Calculated properties

ZrO2:Sn (18.8 cat%) in the monoclinic P21/c phase, relaxed lattice parameters and positions (zero stress), one Zr26Sn6O64 SQS, no configurational averaging by r2SCAN+rVV10 → effective coordination number of Sn 6.0, mean interatomic distance from Sn to its bonded neighbors 2.087 angstrom, effective coordination number of Zr 6.5, mean interatomic distance from Zr to its bonded neighbors 2.135 angstrom, effective coordination number of O 3.3, mean interatomic distance from O to its bonded neighbors 2.129 angstrom
polar orthorhombic (Pca21) HfO2 with Sn on 6.25% of the cation sites, (111) film, -2% biaxial strain, one Hf30Sn2O64 SQS by r2SCAN+rVV10 → effective coordination number of Sn 6.7, mean interatomic distance from Sn to its bonded neighbors 2.109 angstrom, effective coordination number of Hf 6.8, mean interatomic distance from Hf to its bonded neighbors 2.117 angstrom, effective coordination number of O 3.4, mean interatomic distance from O to its bonded neighbors 2.115 angstrom
Sn:ZrO2, tetragonal P42/nmc, 3.12% cation-site substitution with 3.12% O-site vacancies that are not charge-compensated, relaxed lattice parameters and positions (zero stress), one Zr31SnO62 SQS, no configurational averaging by r2SCAN+rVV10 → effective coordination number of Sn 3.7, mean interatomic distance from Sn to its bonded neighbors 2.332 angstrom, effective coordination number of Zr 6.5, mean interatomic distance from Zr to its bonded neighbors 2.147 angstrom, effective coordination number of O 3.3, mean interatomic distance from O to its bonded neighbors 2.150 angstrom